We ran r2SCAN+rVV10 on the reaction HfCp(NMe2)3 → Hf(C5H5)(NMe2)2* + NMe2* (HfCp(NMe2)3 = (cyclopentadienyl)tris(dimethylamido)hafnium) at a full inhibitor layer of HCOOH (bound by HCOOH → CHO2* + ½ H2; 7.6 per nm²), less one molecule per cell, on bare Ru(0001) surface (1.57 nm² of surface per supercell) (remark: an unconfirmed saddle; the inhibitors move aside, over an unknown barrier) and found that its qB(reacting Ru, TS) from Bader charge analysis is 0.07 e, its qB(reacting Hf, TS) from Bader charge analysis is 2.48 e and its qB(reacting N, TS) from Bader charge analysis is -1.12 e.